Simulation summary

TaRh2 (Cmcm), (0 0 1) slab, slab thickness = 9.7 Å
functional: DFT-r2SCAN
WF: 4.63 eV